Computed values

We ran HSE06 on Ga4Y3N7 in R3m, No. 160 and found that its density is 6.628 g cm⁻³, its average nearest-neighbour interatomic distance is 2.237 angstrom, its lattice constant a is 3.221 angstrom, its length of lattice vector c is 53.85 angstrom and its average of the 6 shortest interatomic distances from the Y site is 2.344 angstrom.

We ran PBEsol on Co6Li2CdSi3 in Cmmm, No. 65 and found that its density is 6.973 g cm⁻³, its average nearest-neighbour interatomic distance is 2.374 angstrom, its lattice constant a is 3.856 angstrom, its b lattice parameter is 11.58 angstrom, its length of lattice vector c is 6.020 angstrom and its average of the 12 shortest interatomic distances from the Li site is 2.628 angstrom.

We ran r2SCAN on CdCrRh4Ga2 in P4/mmm and found that its density is 10.45 g cm⁻³, its average nearest-neighbour interatomic distance is 2.621 angstrom, its lattice constant a is 4.288 angstrom, its length of lattice vector c is 6.186 angstrom and its average of the 8 shortest interatomic distances from the Cd site is 2.691 angstrom.

When WGaBr6 in F-43m is calculated with r2SCAN, the density is 4.569 g cm⁻³, the average nearest-neighbour interatomic distance is 2.624 angstrom, the lattice constant a is 10.21 angstrom and the average distance from the Br site to its first coordination shell is 2.483 angstrom.

We ran PBEsol on V2Fe2Co3 in R3m and found that its density is 8.230 g cm⁻³, its average nearest-neighbour interatomic distance is 2.462 angstrom, its lattice constant a is 2.498 angstrom, its length of lattice vector c is 43.72 angstrom and its average of the 12 shortest interatomic distances from the V site is 2.580 angstrom.

When CSe2 (carbon diselenide) in P-3m1, No. 164 is calculated with r2SCAN+rVV10, the density is 5.604 g cm⁻³, the average nearest-neighbour interatomic distance is 2.250 angstrom, the lattice constant a is 3.086 angstrom, the length of lattice vector c is 6.106 angstrom and the shortest C nearest-neighbor distance is 2.250 angstrom.

When Co8BC3 in C2/m (spins alternating (001) planes) is calculated with PBEsol, the density is 8.080 g cm⁻³ and the average nearest-neighbour interatomic distance is 1.878 angstrom.

We ran r2SCAN on Ti2Ni4SnGa in P4/mmm, No. 123 and found that its density is 8.017 g cm⁻³, its average nearest-neighbour interatomic distance is 2.557 angstrom, its lattice constant a is 4.054 angstrom, its length of lattice vector c is 6.539 angstrom and its average of the 14 shortest interatomic distances from the Sn site is 2.833 angstrom.

We ran r2SCAN on Hf2ZnC in P63/mmc, No. 194 and found that its density is 11.11 g cm⁻³, its average nearest-neighbour interatomic distance is 2.435 angstrom, its lattice constant a is 3.253 angstrom, its length of lattice vector c is 14.17 angstrom and its average of the 12 shortest interatomic distances from the Zn site is 3.105 angstrom.

We ran r2SCAN+rVV10 on SnZrSe3Te in Pm, No. 6 and found that its density is 5.652 g cm⁻³, its average nearest-neighbour interatomic distance is 2.705 angstrom, its lattice constant a is 6.489 angstrom, its b lattice parameter is 3.785 angstrom, its length of lattice vector c is 6.875 angstrom and its conventional-cell β is 91.19 °.

We ran r2SCAN on PbCdSnS3 in P3m1, No. 156 and found that its density is 6.223 g cm⁻³, its average nearest-neighbour interatomic distance is 2.841 angstrom, its lattice constant a is 4.071 angstrom, its length of lattice vector c is 9.939 angstrom and its average of the 6 shortest interatomic distances from the S site is 2.878 angstrom.

When RhAu in I41/amd, No. 141 is calculated with r2SCAN, the density is 15.81 g cm⁻³, the average nearest-neighbour interatomic distance is 2.800 angstrom, the lattice constant a is 3.959 angstrom, the length of lattice vector c is 8.034 angstrom and the average of the 12 shortest interatomic distances from the Au site is 2.813 angstrom.